Computed values

wurtzite gallium arsenide, carriers: electrons, level: amset-hse06, length: 16, thickness: 5, oxide: 1, gates: 2, supply: 0.7, off: -8, states mass: 0.28; HSE; channel electron mobility in the transport direction: 2920 cm² V⁻¹ s⁻¹; polar optical phonon scattering rate of channel electrons: 5.5 per ps